| crystal | symmetry | system | functional | result |
|---|---|---|---|---|
| ZrIr2In | I4/mmm | (100) surface, 6.4 Å film | DFT-HSE06 | work function Φ 4.18 eV |
| Ca5Ge3H | Fmmm | - | DFT-PBEsol | density of states N(E) averaged over approximately EF ± 0.4 eV 0.484 states/eV per atom |